| Formula | System | Method | Mean bond length from Ti to the ligand's phenolic O [Å] | Mean bond length from Ti to hydroxide [Å] | Mean bond length from Ti to water [Å] | Number of hydrogen bonds donated to the outer waters | Number of hydrogen bonds accepted from the outer waters |
|---|---|---|---|---|---|---|---|
| aqueous [Ti(C6H4O2)(OH)2(H2O)2] | octahedral, singlet, ligand bound by 2 phenolic O; ligand, in any protonation state: catecholate | B3LYP-D4/C-PCM with 12 explicit outer waters | 1.970 | 1.841 | 2.185 | 6 | 5 |